{"formula": "hexagonal C2SiTa", "sg": "No. 186", "case": "aluminum incorporated on the silicon sublattice, on 1 of 8 sublattice sites", "xc": "GGA-PBE", "lattice constant a [Å]": 3.253, "lattice constant c [Å]": 10.98, "mean distance from the doped site to its 4 nearest neighbours [Å]": 2.042, "change in volume per atom [%]": 0.834}
{"formula": "monoclinic ordered Mg0.8Zn0.2O", "sg": "No. 12", "xc": "r2SCAN meta-GGA", "hole mass (harmonic mean over directions) [m_e]": 1.249}
{"formula": "trigonal ordered AlAs0.5Sb0.5(11-20)", "sg": "No. 156", "case": "film thickness 8.4 Å", "xc": "GGA-PBEsol", "ionization energy [eV]": 5.17}
{"formula": "rhombohedral ordered Ga0.5In0.5N", "sg": "No. 166", "xc": "GGA-PBEsol", "lattice constant a [Å]": 3.138, "lattice constant c [Å]": 15.46, "density [g/cm³]": 8.031, "mean distance to the nearest neighbour [Å]": 2.189, "shortest distance between two atoms [Å]": 2.153}
{"formula": "rhombohedral gallium germanide Ga3Ge2", "sg": "No. 166", "xc": "rev-vdW-DF2", "density of states within about 0.2 eV of the Fermi level [states/eV per atom]": 0.426}
{"formula": "tetragonal tungsten ruthenium oxide WRuO4(001)", "sg": "No. 113", "case": "film thickness 11.3 Å", "xc": "GGA-PBE", "remark": "doubtful: it includes the strain energy of another functional's geometry", "surface energy [J/m2]": 1.68}
{"formula": "wurtzite zinc monosulfide(11-20)", "case": "film thickness 5.8 Å", "xc": "HSE06@PBE", "computed band gap [eV]": 3.84, "experiment": "bulk ZnS (2H, P63mc): band gap = 3.91 eV (2 K, gap at Gamma)"}
{"formula": "AlCl3", "sg": "C2/m", "case": "sheet, 2 layers", "xc": "PBE+D3(BJ)", "ionization energy [eV]": 7.82}